Simulation summary

With r²SCAN, we obtain for the (100) surface of Sc3GaC in Pm-3m (ending in ScGa over Sc2C) a work function of 3.2 eV.
Calculations on a Li4 O6(110) slab in Cc (a half layer of Li termination above LiO) with r²SCAN yield a work function of 4.3 eV.
With r²SCAN, we obtain for the (0001) surface of shandite-type Ni3Sn2S2 in R-3m (ending in S over Ni3Sn) a work function of 5.3 eV.
With r²SCAN, we obtain for a Pd5 Te1(001) slab in C2/m (Pd termination above Pd and Pd) a work function of 4.8 eV.
Calculations on the (110) surface of MgZr3N in Pm-3m (ending in MgZrN over 2 Zr) with r²SCAN yield a work function of 3.0 eV.
With r²SCAN, we obtain for a Ge2 Ir1 Y1(001) slab in Immm (2 Ge termination above 2 Ir) a work function of 4.7 eV.
With r²SCAN, we obtain for a rock-salt cadmium oxide(111) slab (a half layer of O termination above Cd) a work function of 6.3 eV.
With r²SCAN, we obtain for an Ag1 O24 P6 Ti4(100) slab in P-1 (O (out of AgO₂) termination above O) a work function of 7.9 eV.
With r²SCAN, we obtain for an Al1 O1 Sc3(110) slab in Pm-3m (ScAlO termination above 2 Sc) a work function of 3.2 eV.
With r²SCAN, we obtain for a Pb3 Sb1 Zr5(11-22) slab in P6₃/mcm (Pb termination above 2 Zr) a work function of 4.0 eV.
With r²SCAN, we obtain for an In5 S8(111) slab in F-43m (a half layer of In termination above 3 S) a work function of 5.4 eV.
Measurements on Zr (β (bcc), Im-3m) find a work function of 4 eV (polycrystal). With r²SCAN, we obtain for the (310) surface of β-Zr in Im-3m (ending in Zr over Zr) a work function of 3.5 eV.
With r²SCAN, we obtain for a CuAl2-type Zr₂Rh(101) slab (Zr termination above Rh) a work function of 3.7 eV.
Calculations on a filled skutterudite PrRu₄Sb₁₂(110) slab (Sb termination above 2 Sb) with r²SCAN yield a work function of 4.6 eV.
Calculations on the (011) surface of Y3Cu4Sn4 in Immm (ending in YCu over Sn) with r²SCAN yield a work function of 4.0 eV.
With r2SCAN+rVV10, we obtain for a Ba3 Pd2 Sb4(100) slab in C2/m (Sb termination above Pd) a work function of 4.4 eV.
Calculations on a D019 Ti₃In(10-10) slab in P6₃/mmc (TiIn termination above 2 Ti) with r²SCAN yield a work function of 4.2 eV.
With r²SCAN, we obtain for a C1 Ho1 Ru2 Si1(001) slab in Cmcm (Ru termination above C) a work function of 4.6 eV.
With r²SCAN, we obtain for the (101) surface of LaNi2In in Pmma (ending in half a plane of Ni over La) a work function of 3.0 eV.
Calculations on the (0001) surface of delta-AuSn in P63/mmc (ending in half a plane of Sn over Au) with r²SCAN yield a work function of 4.6 eV.
With r²SCAN, we obtain for a Cd1 Ni4 Pr1(100) slab in F-43m (a half layer of Pr termination above 2 Ni) a work function of 2.9 eV.
With r²SCAN, we obtain for the (02-21) surface of Sr4RhO6 in R-3c (ending in O over Sr2O (out of Sr2O2) and O) a work function of 3.0 eV.
Calculations on an ordered Sr₀.₂₅Ca₀.₇₅Al₂(01-12) slab in R3m (6 Al termination above 2 Ca) with r²SCAN yield a work function of 4.4 eV.
With r²SCAN, we obtain for a Cu2 Ge2 Sm1(101) slab in I4/mmm (Cu termination above Ge) a work function of 4.8 eV.
Calculations on the (011) surface of RhZn5 in Immm (ending in half a plane of Zn over Zn and Zn) with r²SCAN yield a work function of 4.5 eV.
With r²SCAN, we obtain for a cubic Laves phase LuAl₂(111) slab in Fd-3m (a half layer of Lu termination above 3 Al) a work function of 2.8 eV.
With r2SCAN+rVV10, we obtain for an In3 Se4(0001) slab in R-3m (Se termination above In) a work function of 5.2 eV.
With r²SCAN, we obtain for an A-site-ordered perovskite YCu₃Mn₄O₁₂(110) slab (2 O termination above O) a work function of 5.9 eV.
With r²SCAN, we obtain for the (001) surface of LaFe2Si2 in I4/mmm (ending in La over Si) a work function of 2.2 eV.
With r²SCAN, we obtain for an ordered W₀.₅Mo₀.₅(001) slab in Cmmm (W termination above Mo) a work function of 4.9 eV.
With r²SCAN, we obtain for a Cu4 Si4 Y3(001) slab in Immm (a half layer of Y termination above 2 Cu) a work function of 3.2 eV.
Calculations on a nickel digermanide(001) slab in Cmce (Ge termination above 2 Ni) with r²SCAN yield a work function of 4.8 eV.